We ran SevenNet-0 (machine-learned potential) on the tetragonal Pb4GeSe5 (110) surface [I4, No. 79] (thickness t = 13.4 Å) and found that its surface energy is 0.16 J m-2. When the tetragonal CaSr4Te5 (110) surface [I4/mmm, No. 139] (thickness t = 13.1 Å) is calculated with HSE06, the surface energy is 0.29 J m-2. When the monoclinic ZnHgBe2Se4 (010) surface [Cm, No. 8] (thickness t = 9.7 Å) is calculated with r2SCAN, the surface energy is 0.25 J m-2. When the cubic Mo3W (110) surface [Fm-3m, No. 225] (thickness t = 4.4 Å) is calculated with MACE-MPA-0 (machine-learned potential), the surface energy is 2.68 J m-2.